MACE-MPA-0 (machine-learned potential) predicts that MnTe (#194) (under +3.38% shear between [0001] and [11-20]) has a strain energy E_s of 2.147 meV atom⁻¹ and a shear component of the stress tensor of 0.854 GPa.
rSCAN predicts that Ta2S5 (#65) has a DOS within ~0.2 eV of E_F of 0.490 states/eV per atom.
DFT (PBEsol) predicts that Pd3Mg2O8 (#186) has a D_calc of 5.736 g/cc, a nearest-neighbor distance averaged over all atoms of 1.981 Å, an a of 6.054 Å, a unit-cell parameter c of 9.046 Å and an average distance from the Pd site to its 6 nearest neighbors of 2.002 Å.
LDA (VWN) gives NbHf2TaSi4 (#47) a DOS within ~0.2 eV of E_F of 0.477 states/eV per atom.
DFT (r2SCAN) predicts that Ti3HfCN3 (R3m) has an average volume per atom of 10.2 Å³ per atom.
PBE+D3(BJ) gives MoWSe2Te2 (#6) (under +3.6% shear between [100] and [010]) a DOS within ~0.4 eV of E_F of 0.308 states/eV per atom, a strain energy E_s of 5.122 meV atom⁻¹ and a shear component of the stress tensor of 2.053 GPa.
HSE06@PBE predicts that Mg4GeSnO8 (#156) has a calculated band gap E_g of 4.39 eV.
PBE0@PBE gives Al4ZnMgO8 (#216) a calculated minimum direct band gap of 7.136 eV.
DFT (PBEsol) gives Al4Ni2TaTi (#25) (under +0.75% shear between [001] and [010]) a DOS at the Fermi level of 0.658 states/eV per atom, a strain energy E_s of 0.059 meV atom⁻¹ and a shear component of the stress tensor of 0.183 GPa.
DFT-LDA predicts that YPtBi (F-43m) (-4.5% biaxial strain in the (111) plane) has an average volume per atom of 22.9 Å³ per atom.
DFT (PBEsol) gives Sn7Si5 (#156) (-3% (0001) biaxial strain, out-of-plane dimension fixed) a DOS within ~0.4 eV of E_F of 0.161 states/eV per atom and a ⟨σ_∥⟩ (tension positive) of -4.283 GPa.
PET-OMat-S (machine-learned potential) gives TiIn2FeO6 (#187) a Voigt–Reuss–Hill shear modulus of 62.30 GPa, a polycrystalline Young's modulus (Hill) of 163.3 GPa, an elastic modulus C11 of 238.9 GPa, an elastic modulus C12 of 138.2 GPa, an elastic modulus C13 of 85.13 GPa and an elastic modulus C33 of 211.4 GPa.